Computed values

crystal & case & theory & remark & intrinsic switching field from the maximum slope of the energy path, forward [MV/cm] & Ec (intrinsic, max. path slope, backward) [MV/cm] \\
\hline
wurtzite GaN with Sc on 8.33% of the cation sites & (0001) film at +1% biaxial strain, one quasi-random Ga44Sc4N48 cell, uniform polarization reversal through the layered hexagonal structure & r²SCAN & the same calculation in r2SCAN+rVV10 missed its lab check; real films switch at far lower fields & 37.2 & 37.3 \\